| Crystal | Space group | System | Method | Remark | Result |
|---|---|---|---|---|---|
| Sn2CSi | P3m1 | - | PW91+SOC | - | DOS near EF (about ±0.2 eV) 0.167 states/eV per atom; avg. Fermi velocity vF 3.285 10⁵ m/s |
| MnFeSi4 | I422 | - | PBEsol | - | DOS near EF (about ±0.2 eV) 0.491 states/eV per atom; spin polarization P close to the Fermi level 5.47 %; max. atomic spin moment ms 1.025 μ_B |
| LaNi2Si2 | I4/mmm | - | PBE | - | DOS near EF (about ±0.2 eV) 0.773 states/eV per atom |
| Ta3Nb2C5 | C2/m | +2.4% biaxial strain in the (010) plane, other dimensions held | PBEsol | - | DOS near EF (about ±0.2 eV) 0.351 states/eV per atom; strain energy 28.26 meV/atom; ⟨σ∥⟩ (tension positive) 17.19 GPa |
| α-Hf | - | -1.5% biaxial strain in the (10-10) plane | PBE | - | DOS near EF (about ±0.2 eV) 0.775 states/eV per atom; avg. Fermi velocity vF 4.004 10⁵ m/s; strain energy 6.664 meV/atom; ⟨σ∥⟩ (tension positive) -3.285 GPa |
| RePtSb | F-43m | on the lattice of MnPtSb | LDA | - | DOS near EF (about ±0.2 eV) 1.760 states/eV per atom; avg. Fermi velocity vF 2.372 10⁵ m/s; spin polarization P close to the Fermi level -4.63 %; max. atomic spin moment ms 0.457 μ_B |
| MnFe3 | P4/mmm | - | PBE | - | DOS near EF (about ±0.2 eV) 0.995 states/eV per atom; avg. Fermi velocity vF 2.439 10⁵ m/s; spin polarization P close to the Fermi level 42.34 %; max. atomic spin moment ms 2.297 μ_B |
| Nb3V3Sn2 | R32 | +1.6% biaxial strain in the (0001) plane | WC | - | DOS near EF (about ±0.2 eV) 1.271 states/eV per atom; strain energy 4.565 meV/atom; ⟨σ∥⟩ (tension positive) 3.046 GPa |
| Ti2PtPdSi4 | Pm | - | rev-vdW-DF2 | - | DOS near EF (about ±0.2 eV) 0.421 states/eV per atom |
| Pb5C3Ge2 | P3m1 | - | r2SCAN | - | DOS near EF (about ±0.2 eV) 0.204 states/eV per atom |
| Fe2CoPd2 | I4mm | - | WC | - | DOS near EF (about ±0.2 eV) 0.652 states/eV per atom; spin polarization P close to the Fermi level -56.26 %; max. atomic spin moment ms 2.891 μ_B |
| VPd3 | I4/mmm | - | PBE | - | DOS near EF (about ±0.2 eV) 0.985 states/eV per atom; spin polarization P close to the Fermi level 67.20 %; max. atomic spin moment ms 1.030 μ_B |
| Re5FeSn2 | Amm2 | at 15 GPa | PBE | - | DOS near EF (about ±0.2 eV) 0.840 states/eV per atom; spin polarization P close to the Fermi level -5.70 %; max. atomic spin moment ms 2.092 μ_B |
| NbMoS4 | P-6m2 | - | LDA | - | DOS near EF (about ±0.2 eV) 0.430 states/eV per atom |
| Ta2W3C2N3 | Pm | - | WC | - | DOS near EF (about ±0.2 eV) 0.192 states/eV per atom |
| Cu | Fm-3m | at 6 GPa | LAK | - | DOS near EF (about ±0.2 eV) 0.284 states/eV per atom; avg. Fermi velocity vF 11.55 10⁵ m/s |
| beta-SrSi2 | I4_1/amd | - | rSCAN | - | DOS near EF (about ±0.2 eV) 0.269 states/eV per atom |
| NbWO4 | I-4m2 | - | MS2 | - | DOS near EF (about ±0.2 eV) 0.237 states/eV per atom |
| Si2CGe | R3m | +1.5% uniaxial strain along [11-20] | revPBE | - | DOS near EF (about ±0.2 eV) 0.197 states/eV per atom |
| Al2SbBi | P4mm | - | vdW-DF2 | - | DOS near EF (about ±0.2 eV) 0.159 states/eV per atom; avg. Fermi velocity vF 4.767 10⁵ m/s |
| NiSi | P6_3/mmc | - | PW91 | - | DOS near EF (about ±0.2 eV) 0.420 states/eV per atom; avg. Fermi velocity vF 7.240 10⁵ m/s |
| TaNb2VN4 | R3m | at 1.5 GPa | PBEsol | - | DOS near EF (about ±0.2 eV) 0.597 states/eV per atom |
| Ir2PtNiSi4 | Pm | -3% biaxial strain in the (100) plane, other dimensions held | r2SCAN | - | DOS near EF (about ±0.2 eV) 0.228 states/eV per atom; strain energy 40.91 meV/atom; ⟨σ∥⟩ (tension positive) -16.73 GPa |
| FePdPt2 | P4/mmm | - | LDA (VWN) | not the ground state | DOS near EF (about ±0.2 eV) 1.246 states/eV per atom; avg. Fermi velocity vF 2.676 10⁵ m/s; spin polarization P close to the Fermi level -44.18 %; max. atomic spin moment ms 3.146 μ_B |